Computed values

TASK run on V_W in the near-interface region of h-BN on a WSe2 monolayer, 3.2 Å into the monolayer WSe2 from interface 2, at a site bonded to 6 Se (remark: one site in one model; includes a wider rearrangement of the stack; the carrier is trapped on other atoms nearby; not converged with the cell's size; the same calculation in HSE06 missed its lab check) finished: trap energy above the valence band of 1L WSe2, 0/-1 transition = 0.49 eV, trap energy above the valence band of 1L WSe2, -1/-2 transition = 1.14 eV
HSE06+D3(BJ) run on V_O near the interface of amorphous Al2O3 deposited on monolayer WSe2, 3.8 Å into the amorphous Al2O3 from interface 2, at a site bonded to 3 Al (remark: one site in one model; a metastable level; a nearby site is lower; a lower state of another sort isn't counted; this method missed its lab check) finished: trap energy above the valence band of 1L WSe2, +1/0 transition = 1.33 eV, (+1/0) thermodynamic charge transition level referenced to the conduction-band minimum of monolayer WSe2, positive downward = 0.41 eV, thermodynamic transition level ε(+1/0) relative to the valence band maximum of amorphous Al2O3 = 3.61 eV, (+1/0) charge transition level below the CBM of amorphous Al2O3 = 1.83 eV
HSE06+D3(BJ) run on V_O near the interface of amorphous HfO2 deposited on monolayer WSe2, 6.3 Å into the amorphous HfO2 from interface 1, at a site bonded to 3 Hf (remark: one site in one model; one charge is only metastable; the glass itself may hold the carrier; a nearby site is lower; a lower state of another sort isn't counted; includes a wider rearrangement of the stack; not converged with the cell's size; a lower structure may be missing; this method missed its lab check) finished: trap energy above the valence band of 1L WSe2, +2/+1 transition = 2.25 eV, (+2/+1) thermodynamic charge transition level referenced to the conduction-band minimum of monolayer WSe2, positive downward = -0.50 eV, thermodynamic transition level ε(+2/+1) relative to the valence band maximum of amorphous HfO2 = 4.59 eV, (+2/+1) charge transition level below the CBM of amorphous HfO2 = 0.97 eV, trap energy above the valence band of 1L WSe2, +2/0 transition = 2.17 eV, (+2/0) thermodynamic charge transition level referenced to the conduction-band minimum of monolayer WSe2, positive downward = -0.42 eV